First-principles data

Within PBEsol, K2Te3 (Pnma) (+1.2% shear strain between [010] and [001]) is found to have a m_h* (harmonic average over directions) of 1.259 m_0, a strain energy E_s of 0.113 meV atom⁻¹ and a stress in shear of 0.084 GPa.